{"compound": "K2NaAlF6", "space_group": "Fm-3m", "system": "-0.75% biaxial strain in the (111) plane", "method": "HSE06@PBE", "theoretical band gap [eV]": 9.46}
{"compound": "Ge2As2Te5", "space_group": "P-3m1", "system": "+1.5% uniaxial strain along [11-20]", "method": "HSE06@PBE", "remark": "doubtful: the k-points may have missed a band edge, or a crossing of bands", "theoretical band gap [eV]": 0.50}
{"compound": "titanium sulfide TiS2", "system": "two-dimensional crystal", "method": "HSE06", "theoretical band gap [eV]": 0.78}
{"compound": "ordered In0.5Ga0.5S", "system": "two-dimensional crystal, +3% biaxial strain in its plane", "method": "r2SCAN", "theoretical band gap [eV]": 1.75}